Calculated properties

Compound & Symmetry & Case & Functional & Remark & log10 of the vacancy-to-host-atom ratio at which half of the carbon is trapped at 100 °C & log10 of the vacancy-to-host-atom ratio at which half of the carbon is trapped at 400 °C & log10 of the vacancy-to-host-atom ratio at which half of the carbon is trapped at 800 °C \\
\hline
PtAl$_{2}$ (platinum dialuminide) & Fm$\bar{3}$m & C bound to the Pt vacancy & r2SCAN+rVV10 on rescaled r2SCAN geometries & not checked against measurements; a lower, broken-up form of the interstitial isn't counted & -39.8 & -22.5 & -14.5 \\
Ni3Al & Pm-3m & C trapped at a vacancy of Al & PBEsol on rescaled r2SCAN geometries & not checked against measurements; run without spin, though r2SCAN would give the crystal moments & -3.9 & -2.8 & -2.3 \\
IrSi (iridium monosilicide) & Pnma & C bound to the Ir vacancy & RPBE on rescaled r2SCAN geometries & not checked against measurements & -6.3 & -3.6 & -2.3 \\
Ta (tantalum) & Im$\bar{3}$m & bound vacancy–carbon pair & RPBE on rescaled r2SCAN geometries & not checked against measurements & -6.5 & -4.0 & -2.9 \\
Ru (ruthenium) & P6$_{3}$/mmc & bound vacancy–carbon pair & r2SCAN & not checked against measurements & -13.9 & -8.2 & -5.5 \\
NiAl (nickel monoaluminide) & Pm$\bar{3}$m & C bound to the Ni vacancy & RPBE on rescaled r2SCAN geometries & not checked against measurements & -5.9 & -3.5 & -2.4 \\
RuSi & Pm-3m & C trapped at a vacancy of Si & r2SCAN+rVV10 on rescaled r2SCAN geometries & not checked against measurements & -13.0 & -7.5 & -5.0 \\
Ti$_{2}$N (dititanium nitride) & P4$_{2}$/mnm & C bound to the Ti vacancy & RPBE on rescaled r2SCAN geometries & not checked against measurements; the lowest interstitial has a host atom off its site, which may take a high barrier to reach; in the undisturbed crystal it would dissolve less, bind to vacancies much more strongly and perhaps move faster & -2.2 & -1.2 & -0.8 \\
W & Im-3m & C trapped at a vacancy & r2SCAN+rVV10 on rescaled r2SCAN geometries & not checked against measurements & -30.0 & -16.8 & -10.7 \\
ZrN (zirconium nitride) & Fm$\bar{3}$m & C bound to the N vacancy & PBEsol on rescaled r2SCAN geometries & not checked against measurements & -78.9 & -43.5 & -27.0 \\
TiSi (titanium monosilicide) & Pnma & C bound to the Si vacancy & RPBE on rescaled r2SCAN geometries & not checked against measurements & -30.1 & -17.1 & -11.1 \\
CoAl (cobalt aluminide) & Pm$\bar{3}$m & C bound to the Co vacancy & RPBE on rescaled r2SCAN geometries & not checked against measurements; run without spin, though r2SCAN would give the crystal moments & -4.8 & -3.1 & -2.3 \\